First-principles data

According to the bands' velocities (r2SCAN, with PBEsol's spin-orbit correction), Al2Ta (No. 141) (spin-orbit: if heavy) has a plasma frequency (r2SCAN, with any SOC correction) of 2.78 eV.